First-principles data

r2SCAN+rVV10 run on clean CoSi2(111) with the surface stacking sequence Si/Co/Si, surface Si atom (bonded to 2 Co and Si, and to C of the adsorbate; 0.1 Å above the adsorbate-free surface's top heavy atom) beside reacted CF (split into C (on Si) and F (on Si)), adsorbate coverage of 0.91 per nm² (remark: other products may be lower) finished: shortest Si–Co bond length = 2.29 angstrom, largest bond length d(Si–Co) = 2.37 angstrom, Si–Si bond length = 2.55 angstrom, length of the Si-C bond to the adsorbed species = 1.91 angstrom